DFT-r2SCAN gives the (121) facet of gadolinium scandium oxide [Pnma, #62] (outermost layer O, subsurface 2 O, O and O) an atom-projected moment m of the Gd atoms closest to the surface of 6.84 μB. r2SCAN+rVV10 predicts that the (102) facet of ScSbTe3 [Pnma, #62] (outermost layer Te, subsurface SbTe (out of SbTe3), Te, Sb, Te, Sc, Sc, Te, Sb, 3 Te (out of SbTe3) and Sc, from the bulk band edges) has an ionization potential of 4.79 eV. r2SCAN+rVV10 predicts that the (010) surface of Sb2Te2S [Pnma] (ending in Sb2Te2S over Sb2Te2S) has an out-of-plane displacement of outer antimony atoms (positive away from the slab centre) of -0.04 angstrom and an out-of-plane displacement of outer sulfur atoms (positive away from the slab centre) of 0.13 angstrom. DFT-r2SCAN predicts that the (0001) surface of hexagonal BaAl2O4 [P63] (ending in 4 Al over 3 O, from the bulk band edges) has an ionization potential of 6.63 eV.